Calculated properties

r2SCAN+U gives SrFe₄O₈ (P1̄, triclinic) a mean Bader basin volume (Sr) of 19.5 Å³, a mean Bader basin volume (Fe) of 7.3 Å³ and a mean Bader basin volume (O) of 14.9 Å³.
DFT-r2SCAN gives Ag2Cu3F8 (C2/m) a gap slope with pressure of -45.8 meV/GPa, a calculated gap slope with log volume of 1.35 eV, a calculated least direct gap slope with log volume of 1.11 eV, a log moment slope with log volume of 0.00 and a hydrostatic bulk modulus of 29.5 GPa.
DFT-r2SCAN gives the 193Ir Mössbauer spectrum of Sc2FeIrGa4 (Amm2) an isomer shift against Ir metal (Ir) of 0.29 mm/s.
DFT-r2SCAN predicts that NiGe₂P₃ (Imm2, orthorhombic) has a nearest neighbours (Ni–P) of 2.17 Å and a nearest neighbours (Ge–P) of 2.34 Å.
DFT-r2SCAN gives DyFe₂Ge₂ (I4/mmm, tetragonal) (remark: 4f moments left out) a log moment slope with log volume of 0.55 and a hydrostatic bulk modulus of 117 GPa.
DFT-r2SCAN gives Cs₂TlPdF₆ (Fm3̄m, cubic) a volume of 19.7 Å³ per atom.
DFT-r2SCAN gives Ti₄Mo₂Au₃C₃ (C2/c, monoclinic) a formation energy of -0.55 eV per atom.
DFT-r2SCAN gives Ca₂GeAs₂ (Cmc2₁, orthorhombic) a band centre from the valence band top (filled shells, As 4p) of -2.67 eV.
DFT-r2SCAN predicts that K₂CuP₂O₇ (Pnma, orthorhombic) has an electron mass (along b) of 4.7 m_e.
r2SCAN+U+rVV10 predicts that Mn₂AtCl₃ (P3̄m1, trigonal) has a mean Bader basin volume (Mn) of 12.1 Å³, a mean Bader basin volume (At) of 47.1 Å³ and a mean Bader basin volume (Cl) of 29.8 Å³.
DFT-r2SCAN gives Ba₂Rh₃O₈ (C2/m, monoclinic) a mean Bader charge (Ba) of 1.63 e, a mean Bader charge (Rh) of 1.58 e and a mean Bader charge (O) of -1.00 e.
r2SCAN+rVV10 gives Rb₂YPuTe₄ (P2/m, monoclinic) a nearest neighbours (Y–Te) of 3.10 Å, a nearest neighbours (Pu–Te) of 3.15 Å and a nearest neighbours (Rb–Te) of 3.60 Å.
r2SCAN+U+rVV10 gives KMgMoCl₆ (P3̄1c, trigonal) a Curie Weiss temperature of -1.5 K.
r2SCAN+U gives PuOF (P4/nmm, tetragonal) a volume of 15.2 Å³ per atom.
DFT-r2SCAN gives ordered Ba₁.₅Sr₁.₅Ag₂ (Amm2, orthorhombic) a permittivity at 633 nm (ε1) of -7.3 and a permittivity at 633 nm (ε2) of 8.5.
DFT-r2SCAN gives K₅InO₄ (Pmmn, orthorhombic) a nearest neighbours (In–O) of 2.09 Å and a nearest neighbours (K–O) of 2.65 Å.